Calculated properties

NiPRh(10-10) slab in P-62m, 20.4 Å thick film by HSE → mean density of states in a window of roughly ±0.2 eV centred on E_F 0.287 states/eV per atom
pyrite-type tin dioxide in Pa-3, Ir_Sn, 1 out of 8 by optB88-vdW → theoretical maximum gap around the Fermi energy 0.379 eV, theoretical energy of the lowest unoccupied state relative to the highest occupied state 0.000 eV; vs measured: undoped SnO2 (tetragonal): band gap 3.6 eV (bulk value)
CrLaOSe2(0 1 0) slab in C2/m, 5.8 Å thick film by r²SCAN → CBM depth below vacuum 3.45 eV
MgPbSe6Sn4 in P2/m, V_Se (q = 0) (site 3 of 4), pure-element reservoirs, 24-atom supercell by GGA-PBEsol → formation energy E_f 2.18 eV
B6Co21Ga2 in Fm-3m, Ir_Co (next to 2 B), 1 out of 21 by GGA-PBEsol → mean density of states in a window of roughly ±0.4 eV centred on E_F 1.182 states/eV per atom, spin polarisation near the Fermi level -34.49 %, largest single-site spin moment (m_max) 1.458 Bohr magnetons
AlMgNY2 in P4/mmm, Mg_Al (q = 0), pure-element reservoirs, 40-atom supercell by HSE (remark: doubtful: it includes the strain energy of another functional's geometry) → formation energy E_f 1.32 eV
MnPd2Pt2Zn3 in Pmmm by HISS → theoretical electronic band gap 0.00 eV
NbPd2(0 1 0) slab in Immm, 11.7 Å thick film by LDA → work function Φ 4.73 eV
TiCoAl2 in P4/mmm, neutral Co-on-Ti antisite, 32-atom cell by r²SCAN → average outward displacement of the defect's nearest neighbors -0.022 Å, largest displacement magnitude among host-lattice atoms 0.051 Å
ordered Mg0.2Cd0.8Se(1 0 0) slab in I-4, 19.1 Å thick film by r²SCAN → E_vac − E_VBM 5.82 eV
In3S4 in I41/amd, Mg_In (6-fold site), 1 out of 12 by N12 → mean density of states in a window of roughly ±0.4 eV centred on E_F 0.294 states/eV per atom
FeNi3(1 1 0) slab in P4/mmm, 5.2 Å thick film by HSE12s (remark: doubtful: it includes the strain energy of another functional's geometry) → E_surf 0.82 J/m²
Al3In3P4Sb2 in P1 by r²SCAN → theoretical maximum gap around the Fermi energy 0.426 eV, theoretical energy of the lowest unoccupied state relative to the highest occupied state 0.426 eV
ordered Hg0.5Zn0.5S0.5Te0.5 in P-4m2, As_Te (next to 4 Hg), 1 out of 8 by HSE → theoretical energy of the lowest unoccupied state relative to the highest occupied state 0.000 eV, largest single-site spin moment (m_max) 0.245 Bohr magnetons
ordered Mg0.5Cd0.5Se in P-4m2, As_Se, 1 out of 16 by r2SCAN+rVV10 (remark: doubtful: it includes the strain energy of another functional's geometry) → substitution energy E_sub 2.70 eV
MgCdZn3Te5 in R3m, (11-20) surface, 8.8 Å film by r²SCAN → CBM depth below vacuum 3.31 eV
CsO2Tl in R-3m by GGA-PBEsol (remark: doubtful) → static dielectric constant κ 16.9
AlCuNi in Cmcm by HSEsol → theoretical electronic band gap 0.00 eV
AcMnOTe2 in C2/m, neutral H interstitial, 30-atom cell by GGA-PBEsol (remark: not the ground state) → largest displacement magnitude among host-lattice atoms 0.171 Å
Au2RhY in P4/mmm, Lu_Y, 1 out of 8 by r²SCAN → a 4.078 Å, c 4.338 Å, average distance from the dopant site to its 12 nearest neighbors 2.927 Å, relative change in volume per atom -0.418 %
Co9MoTa2(0001) slab in P-3m1, 12.4 Å thick film by r2SCAN+rVV10 → work function Φ 5.16 eV
Ag8MgSr3 in Cm, V_Ag (q = 0) (site 2 of 4), pure-element reservoirs, 36-atom supercell by HSE (remark: doubtful: it includes the strain energy of another functional's geometry) → formation energy E_f 0.78 eV
BaClN3(0 1 0) slab in P21/m, 4.4 Å thick film by HSE → E_surf 0.21 J/m²
CuGe2IrLa(1 0 0) slab in I-4m2, 6.3 Å thick film by r²SCAN → mean density of states in a window of roughly ±0.2 eV centred on E_F 0.468 states/eV per atom